First-principles data

1. Mg1 Te3 Zn2 in C2221, orthorhombic, (110) facet, 5.9 Å thick layer: DFT-PBEsol electron affinity 3.5 eV
2. NaCd4P3 in R-3m, (11-20) surface, 8.6 Å film: DFT-PBEsol electron affinity 4.3 eV
3. Bi1 F1 Se2 Sr1, Si(Bi) in a sheet, 1/4 substitution: DFT-r2SCAN (remark: doubtful) electron affinity 4.6 eV
4. Cd1 O2 Zn1 in Cmc21, orthorhombic, (010) facet, 19.0 Å thick layer: DFT-HSE06 electron affinity 4.9 eV
5. Mg1 O3 Ti1 in P-1, triclinic, (100) facet, 10.0 Å thick layer: DFT-PBEsol electron affinity 2.1 eV
6. Ca1 Rb1 Sb1 in P4/nmm, tetragonal, (100) facet, 16.0 Å thick layer: DFT-HSE06 electron affinity 2.1 eV
7. Hf1 S4 Se4 Sn3 in Cm, monoclinic, two-dimensional structure, 1 ML: r2SCAN+rVV10+SOC electron affinity 5.8 eV
8. H2 S2 Se1 Th2, two-dimensional structure: rMS-RPBEl electron affinity 4.2 eV